{"formula": "wurtzite SiGe", "sg": "No. 186", "xc": "GGA-PBEsol", "frequency of the lowest Γ-point optical mode (negative values denote imaginary frequencies) [cm-1]": 67.04}
{"formula": "Zr2WIn", "sg": "No. 123", "xc": "HSE", "frequency of the lowest Γ-point optical mode (negative values denote imaginary frequencies) [cm-1]": 117.2}
{"formula": "ZnZrN2", "sg": "I-42d", "xc": "GGA-PBEsol", "frequency of the lowest Γ-point optical mode (negative values denote imaginary frequencies) [cm-1]": 143.2, "average lattice thermal conductivity at 300 K [W/(m K)]": 18.73, "lattice thermal conductivity perpendicular to the c axis at 300 K [W/(m K)]": 18.26, "κL,c(300 K) [W/(m K)]": 19.66, "Tr(κL)/3 at 300 K with zero isotopic mass variance [W/(m K)]": 19.80}
{"formula": "LiSnGaF6", "sg": "No. 149", "xc": "GGA-PBEsol", "frequency of the lowest Γ-point optical mode (negative values denote imaginary frequencies) [cm-1]": 87.35, "average electronic part of the relative permittivity": 2.827, "mean long-wavelength refractive index": 1.681, "birefringence n∥ − n⊥ relative to the optic axis": 0.032}